Calculated properties

Crystal  System  Theory  Remark  Frozen-atom removal energy (to take neutral HfCl far away with every atom frozen) [eV]
amorphous HfO2 with 6.7 OH per nm², then modified (added HCl: 0.8 per nm²)  recoil ejection of HfCl from the surface, recoil group: whole HfCl, direction: outward normal, Hf-O bonds to surface: 6, depth of group's Hf below highest atom: 3.26 Å, cell: 1.19 nm², temperature: 0 K  r2SCAN+rVV10 on r2SCAN geometries  not checked against measurements; a learned potential made the glass  21.50